Crystal & Theory & Distance to the nearest Ru atom (at the easiest hop's saddle) [Å] & Height above the clean surface's outermost atom (at the easiest hop's saddle) [Å] & Bader charge (at the easiest hop's saddle) [e] & Magnitude of its Hirshfeld spin moment (at the easiest hop's saddle) [μB] \\
\hline
a single Os adatom on bare RuAl(110) & rev-vdW-DF2 & 2.28 & 1.69 & -0.94 & 0.00 \\